reaction Mo((CH3)3CN)2(N(CH3)2)2(g) + 6 AlH3(N(CH3)3)(g) → Mo(s) + 6 AlH2(N(CH3)2)(g) + 4 N(CH3)3(g) + 3 C2H6(g) by RPBE//rev-vdW-DF2 (remark: this method missed its lab check, putting depositions too far uphill) => reaction energy (electronic) -1.48 eV, reaction free energy at 200 °C with each gas at 1 bar -6.02 eV, reaction free energy at 300 °C with each gas at 1 bar -6.94 eV, reaction free energy at 400 °C with each gas at 1 bar -7.86 eV